low-density amorphous InGaZnO4 (5.24 g/cm³), In atom (with a share of the trapped electrons; neighbours O at 2.10, 2.20, 2.25 and 2.63 Å; nearest metal In at 2.83 Å; 4.36 Å from the defect) at interstitial H (charge -1; as a hydroxyl; nearest metals Zn at 2.5 Å, Zn at 2.6 Å, In at 2.8 Å, Ga at 2.9 Å and Zn at 3.1 Å) | r²SCAN (remark: such values missed their lab check, which had only other elements; a learned potential made the glass; the structure isn't a minimum in HSE06; metals trap two of the electrons, and in HSE06 such forms are almost never as stable as charge +1) | ¹¹⁵In quadrupolar coupling constant C_Q -366 MHz | quadrupole asymmetry parameter η 0.75
In-Ga-Zn oxide (amorphous, 3:2:1 metal atomic ratio), In atom (with a share of the trapped electrons; neighbours O at 2.18, 2.21, 2.23 and 2.32 Å; nearest metal In at 3.19 Å; 1.69 Å from the defect) at an O vacancy (charge 0; the missing O was bonded to 3 In; nearest metals In at 1.7 Å, In at 2.0 Å, In at 2.3 Å, Ga at 3.0 Å and Ga at 3.5 Å) | r²SCAN (remark: such values missed their lab check, which had only other elements; a learned potential made the glass) | ¹¹⁵In quadrupolar coupling constant C_Q -107 MHz | quadrupole asymmetry parameter η 0.38
amorphous indium gallium oxide with an atomic In:Ga ratio of 1:2, In atom (with a share of the trapped electrons; neighbours O at 2.09, 2.13, 2.15, 2.59 and 2.64 Å; nearest metal Ga at 2.57 Å; 3.07 Å from the defect) at an O vacancy holding one H (charge -1; as H on metal; the missing O was bonded to 1 In and 3 Ga; nearest metals Ga at 1.4 Å, Ga at 2.0 Å, Ga at 2.3 Å, In at 3.1 Å and Ga at 3.3 Å) | r²SCAN (remark: such values missed their lab check, which had only other elements; a learned potential made the glass; metals trap two of the electrons, and in HSE06 such forms are almost never as stable as charge +1) | ¹¹⁵In quadrupolar coupling constant C_Q 380 MHz | quadrupole asymmetry parameter η 0.54
amorphous indium gallium oxide with an atomic In:Ga ratio of 2:1, In atom (bonded to 6 O; 2.76 Å from the defect) at two interstitial H from a split H2 (charge 0; as one H on metal and a hydroxyl; the metals nearest to either H are In at 1.7 Å, Ga at 2.5 Å, In at 2.7 Å, In at 2.8 Å and In at 3.0 Å) | r²SCAN (remark: such values missed their lab check, which had only other elements; a learned potential made the glass) | ¹¹⁵In quadrupolar coupling constant C_Q -255 MHz | quadrupole asymmetry parameter η 0.34